crystal  theory  remark  migration barrier of the pair of substitutional Nb and a vacancy on Ir sites [eV]
Nb diffusion in Ir (bulk)  RPBE  the same calculation in r2SCAN missed its lab check  2.63